First-principles data

## a free-standing (101) film of 6 cation layers cut from tetragonal (P42/nmc) Hf0.5Zr0.5O2, indexed on a 3.6 × 3.6 × 5.2 Å cell, Hf and Zr in alternate planes, bare, doped with 2 Gd for Hf and 1 O vacancy per 45 Å² cell, dopants in the second cation layer
one-shot HSE06 on r²SCAN+rVV10 orbitals and geometries results
remark: the same calculation in r2SCAN+rVV10 missed its lab check; the doped film is only metastable with the dopants in the middle
segregation energy E_seg relative to the centre of the film (negative if favourable): -0.519 eV per Gd

## unsupported (001) nanosheet comprising 6 cationic layers of m-HfO₂ (P21/c), 2×1 cell, bare, doped with 2 Gd for Hf and 1 O vacancy per 53 Å² cell, dopants in the outermost cation layer
LDA on r²SCAN+rVV10 geometries results
remark: the same calculation in r2SCAN+rVV10 missed its lab check; includes a lasting rearrangement of the host; the doped film is only metastable with the dopants in the middle
segregation energy E_seg relative to the centre of the film (negative if favourable): -1.286 eV per Gd